{"compound": "an isolated pair of neutral Re and Tl atoms", "system": "lowest electronic state found", "method": "scalar-relativistic r2SCAN", "E_HOMO at R = 0.45 Å [eV]": -3.60, "E_HOMO at R = 0.5 Å [eV]": -4.69, "E_HOMO at R = 0.6 Å [eV]": -4.87, "E_HOMO at R = 0.7 Å [eV]": -5.51, "E_HOMO at R = 0.8 Å [eV]": -5.23, "E_HOMO at R = 0.9 Å [eV]": -5.00}